Simulation summary

Compound	Case	Theory	Remark	log₁₀ of the net reaction rate per surface site (s⁻¹) at 150 °C, side reactions ignored	log₁₀ of the net reaction rate per surface site (s⁻¹) at 250 °C, side reactions ignored	log₁₀ of the net reaction rate per surface site (s⁻¹) at 350 °C, side reactions ignored
model SiOCH: methylated a-SiO2, 2.8 Si-CH3 nm⁻², 1.4 OH nm⁻²	reaction Ru(PhEt)(Et-chd) → Ru(PhEt)* + Et-chd (Ru(PhEt)(Et-chd) = (1-ethyl-1,4-cyclohexadiene)(ethylbenzene)ruthenium) at a full inhibitor layer of (dimethylamino)trimethylsilane (bound by SiMe3(NMe2) + H* → SiC3H9* + C2H7N; 0.7 per nm²), 1.45 nm² slab cell, gas phase at 10 Pa	transition-state theory on HSE06-D3(BJ)//r2SCAN+rVV10	not checked against measurements; crowded by its periodic images; no saddle was found; one patch of a glass that a learned potential made; the products lie above the transition state; the slab may have a lower form; with estimated vibrations	-36.6	-29.6	-24.8